When KTaO3 (perovskite, 8 f.u. cell, 1 Na in place of K) (no external stress) is calculated with DFT (LDA) (remark: not checked against measurements), the ΔE_f w.r.t. 0.875 KTaO3 + 0.125 NaTaO3 (both perovskite) is 20.9 meV per formula unit.